Calculated properties

At the DFT-PBEsol level, trigonal PbAs$_{2}$O$_{6}$ [P$\bar{3}$1m, no. 162] (at the lattice parameters of PbV$_{2}$O$_{6}$) shows a calculated direct band gap of 2.262 eV.